Calculated properties

Within HSE06, Y$_4$AsSbBi$_2$ (space group P2/m) is found to have an atomic volume of 29 Å^3/atom.

YVIr$_2$Al (space group I$\bar{4}$m2) was studied in HSEsol, where its density of states within about 0.2 eV of the Fermi energy equals 0.904 states/eV per atom.

Within r2SCAN+D3(BJ)-ATM, Rb$_3$K$_3$Te$_2$SSe$_3$ (space group R3) is found to have a m$_e$* of 0.35 mₑ.

Within PET-OMat-S (machine-learned potential), Zr3RhAl3Ge2 (space group P-62m) is found to have a C44 of 79.58 GPa, a Poisson's ratio (Hill) of 0.329, a polycrystalline longitudinal sound velocity of 5.415 km s⁻¹, a v$_t$ (polycrystal) of 2.737 km s⁻¹ and a Debye temperature from elastic wave velocities of 351.4 K.